Calculated properties

| Crystal | Case | Method | Remark | Result |
|---|---|---|---|---|
| (101)-oriented α-cristobalite SiO2 with a single-silanol surface concentration of 4.9 × 10¹⁴ cm⁻² | O atom (in C2F3O2; bonded to C; accepting an H bond from O) of the adsorbed product of the step OH* + CF3COOH → O2CCF3* + H2O, coverage 0.61 per nm² | PBEsol ΔSCF on r2SCAN+rVV10 geometries | its lab check passed, but had no case like this; the product may have lower forms | O 1s BE (vs. E_vac of the adsorbate-free surface, one-point calibration to experiment) 538.59 eV; O 1s BE shift from the substrate signal 0.65 eV |
| clean α-Al2O3(0001) | surface O atom (bonded to 2 Al, and to Mo of the adsorbate; 0.1 Å below the adsorbate-free surface's top heavy atom) beside the adsorbed product of the step MoF6 → MoF5* + F*, coverage 0.73 per nm² | PBEsol ΔSCF on r2SCAN+rVV10 geometries | its lab check passed, but had no case like this; the product may have lower forms; less sure, as electrons probably drifted into a level that the hole pulls down | O 1s BE (vs. E_vac of the adsorbate-free surface, one-point calibration to experiment) 536.43 eV; O 1s BE shift from the substrate signal 0.97 eV |
| OH-terminated m-HfO2(-111) (terminal OH: 2.3 nm⁻², bridging OH: 2.3 nm⁻²) | surface O atom (bonded to 2 H and Hf; donating an H bond to O; 0.4 Å above the adsorbate-free surface's top heavy atom) beside reacted acetic acid (split into C2H3O2 (on Hf) and H (on O)), coverage 0.76 per nm² | r2SCAN ΔSCF on r2SCAN+rVV10 geometries | its lab check passed, but had no case like this; other products may be lower | O 1s BE (vs. E_vac of the adsorbate-free surface, one-point calibration to experiment) 538.47 eV; O 1s BE shift from the substrate signal 3.27 eV; O 1s initial-state shift vs. the substrate line 1.34 eV; O 1s XPS shift due to final-state effects, measured from the substrate's own peak 1.93 eV |